Simulation summary

Q: What does r2SCAN+rVV10 give for Br-adsorbed Au(100) (θ = 8.9 Br/nm², initially adsorbate-free surface) (1.34 nm² cell) (remark: a rebuilt layer, which a real surface needn't reach; from a provisional projection)?
A: The mean Br-Au ICOHP (added Br bonded to 2 Au) is -1.66 eV and the mean Br-Au bond order ICOBI (added Br bonded to 2 Au) is 0.30.